Simulation summary

[PBE] FeCl₂ (Fm-3m) (remark: not the ground state): computed band gap = 0.0 eV
[PBE] PbMn₅SeTe₅ (P3m1), in the PbMg₅SeTe₅ lattice: computed band gap = 0.0 eV
[r2SCAN] K₄AgAuBi₂ (C2/m), (100) biaxial strain, ε = -1%: computed band gap = 1.3 eV
[HSE06] CdIn₂SiO₆ (I4/m): computed band gap = 1.5 eV
[PBE] Al₂PSb (R3m), P = 0.5 GPa: computed band gap = 0.4 eV
[WC] WTiV₂O₈ (Pm): computed band gap = 0.0 eV
[rev-vdW-DF2] W₄S₃Se₅ (P3m1), +2.25% uniaxial strain parallel to [0001]: computed band gap = 0.9 eV
[LAK] Cr3Se4 (C2/m), on the lattice of Cr3Te4: computed band gap = 0.0 eV
[HSE06] Ba2YPaO6 (Fm-3m): computed band gap = 5.6 eV
[r²SCANh] GaY3N4 (P-43m): computed band gap = 1.5 eV
[PBE] Mo4TiN5 (R-3m), on the lattice of Zr4TiN5: computed band gap = 0.0 eV
[HSE03] wurtzite BN: computed band gap = 6.3 eV; vs measured: BN (hexagonal, P63/mmc): band gap = 6.4 eV (approximate)